First-principles data

With v2-sregTM, we obtain for RhPd$_{2}$Pt$_{6}$ (No. 71) a N(E) within ~0.4 eV of E$_{F}$ of 1.615 states/eV per atom. With DFT (PBEsol), we obtain for a neutral O vacancy in NpCuPO (P4/nmm) (32-atom cell) a mean outward NN displacement Δr around the defect of 0.088 Å and a largest displacement of a host atom of 0.119 Å. Calculations on La3TiPd12 (P4/mmm) with DFT (r2SCAN) yield a lattice parameter a of 4.133 Å and a lattice parameter c of 16.45 Å. Calculations on Ti$_{4}$TaRu (No. 12) with hybrid DFT (HSE06) (remark: doubtful: it includes the strain energy of another functional's geometry) yield a formation energy of -0.3 eV per atom. Calculations on Mg$_{3}$Rh$_{3}$In (No. 166) with hybrid DFT (HSE06) yield a formation energy of -0.7 eV per atom. With SG4, we obtain for the (11$\bar{2}$0) surface of CsLaTe$_{2}$ (No. 160) (4.7 Å slab) a theoretical E$_{g}$^dir of 2.329 eV. Calculations on Sc$_{4}$NiCu$_{2}$Ga (No. 166) with DFT (PBEsol) yield a N(E) within ~0.4 eV of E$_{F}$ of 0.724 states/eV per atom. With MACE-MPA-0 (machine-learned potential), we obtain for In2Ga2BAs5 (Cm) a shear modulus (VRH average) of 27.25 GPa, a VRH Young's modulus of 71.24 GPa, a ν (Hill average) of 0.307, an empirically estimated Vickers hardness of 4.115 GPa, a polycrystalline longitudinal elastic wave velocity v$_{l}$ of 4.316 km/s and a transverse elastic wave velocity in the polycrystal of 2.278 km/s.